reaction Ni(dmap)* → Ni* + dmap* on Al-terminated NiAl(100), dmap: 1-dimethylamino-2-propoxide
functional: rev-vdW-DF2
remark: this method puts whole depositions too far uphill
reaction energy with each species adsorbed separately: 0.17 eV

indium gallium oxide (amorphous, 1 In per 2 Ga), O atom (bonded to 3 In and 1 Ga; 3.68 Å from the defect) at an O vacancy (charge 0; the missing O was bonded to 3 In and 1 Ga; nearest metals In at 1.7 Å, Ga at 2.1 Å, In at 2.3 Å, In at 2.4 Å and Ga at 3.0 Å)
functional: DFT (r2SCAN)
remark: not checked against measurements; a learned potential made the glass; with the core hole its sign may differ
initial-state oxygen 1s core-electron binding energy minus its mean value in the film without defects: -0.07 eV
O 1s binding energy shift without final-state effects, relative to the same atom in the absence of the defect: 0.17 eV

a-InGaZnO (In:Ga:Zn = 3:1:1), O atom (bonded to 4 In; 2.64 Å from the defect) at an O vacancy (charge +2; the missing O was bonded to 3 In and 1 Zn; nearest metals In at 2.5 Å, In at 2.6 Å, Zn at 2.7 Å, In at 2.9 Å and In at 3.4 Å)
functional: HSE06 on r²SCAN geometries
remark: such values missed their lab check; a learned potential made the glass
C_Q (e²qQ/h) of ¹⁷O: -1.09 MHz

single Mn adatom on bare CoSi2(111), ending in a Si-Co-Si trilayer, unreacted with the surface
functional: r²SCAN+rVV10
remark: this method missed its lab check
binding energy relative to the free atom (positive = bound): 4.55 eV

HfO2 (Pca21), Zr on Hf's site next to interstitial O, charge -1, spin 1/2, about C1 symmetry, nucleus: Zr with 8 O at 2.05 to 2.32 Å, part of the defect, 4.3 Å from the atom with the most spin
functional: r²SCAN on HSE06 geometries
remark: this charge is never the stable one; the isotropic part is numerically unsure by about 3 MHz; the electron may be partly the host's own; the isotropic part lacks core polarization; in a test radical the isotropic part was over 25% off the all-electron value
a_iso(⁹¹Zr): -8.54 MHz

a shorted capacitor of wurtzite AlN (0001) between Ti-ended TiN(111) electrodes, 8 cation planes thick, rock-salt TiN strained to fit the film, abrupt single-domain model, with 1/3 N removed for each outermost cation at its top interface, polarized away from the top interface, at the interface that the polarization points away from
functional: r²SCAN+rVV10
remark: not checked against measurements
areal density of contacts between nitrogen in the film and titanium in the electrode: 24.0 per nm²
minimum N(film)–Ti(electrode) interatomic distance d_min: 2.29 angstrom
avg. contact length, film N to electrode Ti: 2.30 angstrom
areal density of contacts between aluminum in the film and titanium in the electrode: 36.0 per nm²
minimum Al(film)–Ti(electrode) interatomic distance d_min: 2.75 angstrom
avg. contact length, film Al to electrode Ti: 2.77 angstrom

I* on Si-terminated NbSi2(10-12) with CH3O* preadsorbed at a coverage of 7.8 nm⁻², 1.53 nm² cell
functional: rev-vdW-DF2
remark: the surface itself rearranges
total net Bader charge summed over the adsorbate atoms: -0.45 e
adsorption-induced work function change: 0.29 eV
wavenumber of the stiffest harmonic adsorbate mode: 98 cm^-1

wurtzite AlN (P63mc, No. 186), S_N–Si_Al center, charge +1, spin 1/2, about Cs symmetry, nucleus: Al with 4 N at 1.89 to 1.93 Å, 3.28 Å from the atom with the most spin
functional: hybrid DFT (HSE06)
remark: the sign means little, as η is near 1
²⁷Al nuclear quadrupole coupling constant (NQCC): -1.92 MHz
nuclear quadrupole coupling asymmetry η: 0.98